Simulation summary

HISS run on zircon-type HfSiO4, boron atom occupying a silicon lattice site (B(Si)), spin state with total moment 2 μB for defect charge +1 and 1 μB for defect charge 0 (remark: the same atoms are lower as another defect; such values missed their lab check) finished: emission width at 0 K (electron capture at charge +1) = 0.58 eV